compound & symmetry & case & functional & remark & result \\
\hline
Ir1 Sb1 & F-43m, no. 216 & - & HSE06 & doubtful: it includes the strain energy of another functional's geometry & energy relative to the P63/mmc structure 534.6 meV/atom \\
Sc2In2BN5 & R3m & - & DD-r2SCANH & - & computed band gap 1.9 eV \\
Fe1 Ir4 La2 Pb3 & P-4m2, no. 115 & - & PET-OMat-S (machine-learned potential) & - & volume 22 Å³/atom \\
PbCd2SSe2 & Cm & - & LDA & - & lowest optical phonon at the zone centre (negative if imaginary) 26.90 cm⁻¹ \\
Ge1 Ni1 O2 & P4/nmm, no. 129 & - & r2SCAN+rVV10 & - & energy of formation -1.0 eV/atom \\
NiCo2Ge2 & P4/mbm & at 20 GPa & SG4 & - & volume 11 Å³/atom \\
Cu1 Te2 Tl1 & P-4m2, no. 115 & - & MACE-MPA-0 (machine-learned potential) & - & volume 33 Å³/atom \\
alpha-selenium dioxide & - & applied [110]–[001] shear of +4.5% & r2SCAN+D3(BJ) & - & computed smallest direct gap 4.188 eV \\
C6 Ge3 Hf1 Ta2 & P3m1, no. 156 & - & MGGAC & - & density of states within about 0.4 eV of the Fermi level 0.284 states/eV per atom \\
Cs1 I5 In4 & R-3m, no. 166 & - & WC & - & volume 42 Å³/atom \\
Ir2 Mg1 Mo1 & P4/mmm, no. 123 & - & optB88-vdW & - & density of states within about 0.2 eV of the Fermi level 0.600 states/eV per atom; mean Fermi velocity 5.719 10⁵ m/s \\
Co1 Ni2 & Cmcm, no. 63 & - & PBEsol & - & density of states within about 0.2 eV of the Fermi level 1.172 states/eV per atom; spin polarisation near the Fermi level -74.25 %; shear modulus (Hill average) 118.2 GPa; Young's modulus (Hill average) 303.4 GPa; largest spin moment on one atom 1.723 μB; Poisson's ratio (Hill average) 0.283 \\
matlockite-type PbFBr & - & - & RPA@r2SCAN & - & energy of formation -1.8 eV/atom \\
Co2 N1 Zr8 & C2/m, no. 12 & +1.2% uniaxial deformation along [010] & PBEsol & - & energy relative to the unstrained cell 1.156 meV/atom; uniaxial stress, positive in tension 1.835 GPa \\
Co1 S2 Ti6 & P-62m, no. 189 & applied [0001]–[1-100] shear of +5.4% & r²SCAN & - & mean distance to the nearest neighbour 2.456 Å; shortest distance from Co to its first shell of neighbours 2.319 Å; longest distance from Co to its first shell of neighbours 2.428 Å \\
LiVOsSn & F-43m & - & PBEsol & - & energy of formation -0.2 eV/atom \\